Computed values

compound, symmetry, method, remark, electron band mass [m₀]
GeSi6C7, "R3m, No. 160", GFN1-xTB (tight binding), -, 0.52
Al7P2As2Sb3, "R3m, No. 160", DFT (PBEsol), doubtful, 0.16
Al3BP3As, "Pmm2, No. 25", DFT (PBEsol), doubtful, 0.31
CsCdP, "P-6m2, No. 187", DFT (PBEsol), doubtful: the gap is so narrow that the bands may be inverted, 0.05
Sr2ZnO2Br2, C2/m, DFT (PBEsol), -, 0.35
Al4S4BrClI2, "P1, No. 1", r2SCAN+D3(BJ)-ATM, -, 0.56
ordered Hg0.5Zn0.5S, "I-42d, No. 122", DFT (PBEsol), -, 0.07
Al2Ga3P3Se3, "Pm, No. 6", HSEsol, -, 0.44
As2S2Te, "R3m, No. 160", MGGAC, -, 0.21
Sr3In2O5Se, P4/mmm, DFT (r2SCAN), -, 0.23
AlInGa4P2As4, "C222, No. 21", DFT (r2SCAN), -, 0.09
ordered Cd0.75Zn0.25Se, "P-4m2, No. 115", DFT (r2SCAN), -, 0.10
PtPN, P213, MS-PBEl, -, 0.47
MgCdSeS, "Cc, No. 9", TASK, -, 0.28
BeZn3S2Se2, Cmm2, DFT (PBEsol), -, 0.19
K2BaW2O8, "R-3m, No. 166", optB86b-vdW, -, 0.51
BeZn5Se6, "P3m1, No. 156", GLLB-SC, -, 0.14
RbKZn2P2, "P-3m1, No. 164", DFT (LDA), -, 0.39
LiLa2AuO2Se2, "P-4m2, No. 115", DFT (r2SCAN), -, 0.29
Ga2AlBAs4, "R3m, No. 160", hybrid DFT (HSE06), -, 0.14
SrHOI, "P63mc, No. 186", DFT (PBEsol), -, 0.32
SrCd2F6, "P-31m, No. 162", r2SCAN+D3(BJ), -, 0.55
ZnInAlTe4, I-4, mTASK, doubtful, 0.35
CsO4I, F-43m, DFT (r2SCAN), -, 0.65